Within G0W0@HSE06, K2NiFeO4 (I-4, No. 82) (start: HSE06) is found to have a band gap by G0W0 from HSE06 of 3.86 eV, a least direct gap within one spin by G0W0 from HSE06 of 3.92 eV, a splitting of the conduction edge between the spins by G0W0 from HSE06 of 1.17 eV and a splitting of the valence edge between the spins by G0W0 from HSE06 of 0.53 eV.
Within DFT-HSE06, BiGaO3 (Pcca, No. 54) is found to have a calculated band gap of 3.15 eV.
VOs3 (P6_3/mmc, No. 194) was studied in DFT-PBE, where its shear modulus equals 164.4 GPa and its Young's modulus equals 425 GPa.
SiB4N5 (C2, No. 5) was studied in DFT-PBE, where its calculated band gap equals 3.07 eV.